DFT results

At the r2SCAN level, RaThBr6 (C2/c) shows a V/N of 40.0 Å^3/atom. At the r2SCAN level, Li2Ti2O5 (P2/m) shows a formation enthalpy of -2.98 eV per atom.